Simulation summary

Mg₃Rh₂Au in Cmmm; GGA-PBEsol; softest optical mode frequency at q = 0 (negative if unstable) 72.92 1/cm; EPC constant λ 0.103; electron mean free path at room temperature 35.76 nm
GaInAl₂O₆ in P3̄m1; GGA-PBEsol; Debye temperature derived from elastic moduli 638.5 K
IO2F in Cc; HSE06+D3(BJ) (remark: doubtful: it relaxed to a cell whose proportions differ from the given one's by over 8%); mean atomic volume 15.6 Å³/atom
Mg₃ZnGe₂O₈ in R3̄m; r²SCAN; unit-cell edge length a 5.865 Å; c 14.24 Å; crystallographic density D_x 4.834 g/cm3; mean NN distance 1.864 Å
NiAu₃ in I4/mmm; GGA-PBEsol; c-axis resistivity–mean free path product 8.798 10⁻¹⁶ Ω m²; relative total energy (P4/mmm phase taken as zero) 34.56 meV/atom
Sc₄S₃O₅ in Cm; r²SCAN; mean atomic volume 16.2 Å³/atom
SrSb₂Sc₂O₇ in R32; DD-r²SCANH; calculated lowest direct band-gap energy E_dir 6.166 eV
AlBP₂ in P3m1; LDA; mean atomic volume 15.5 Å³/atom